Calculated properties

formula	space group	case	theory	remark	result
rhombohedral MgMn2F6(0001)	No. 148	5.1-Å-thick slab	DFT (PBEsol)	-	maximum local spin moment 4.366 Bohr magnetons
SrCa2Mg9	R-3m	Sc substituting for Ca, 1 in 8	r2SCAN meta-GGA	doubtful: it includes the strain energy of another functional's geometry	substitution energy 0.58 eV
Pd2Te2SeS	-	boron at the selenium position in a sheet, 1 out of 4	r2SCAN meta-GGA	doubtful: it includes the strain energy of another functional's geometry	substitution energy 2.67 eV
rhombohedral Lu4Zr3TiO14	No. 166	-	OFR2	doubtful: it includes the strain energy of another functional's geometry	excess enthalpy over a mechanical mixture of Fd-3m Lu2Ti2O7 and Fd-3m Lu2Zr2O7 2.878 meV per atom